First-principles data

compound & space group & case & theory & remark & result \\
\hline
Mg2MnZnO4 & P4mm & - & PBEsol & not the ground state & net magnetization 0.6 μB per atom \\
WRuO4 & Cmmm & (001)-plane biaxial strain: +2.4% & PBE & - & theoretical electronic band gap 0.0 eV \\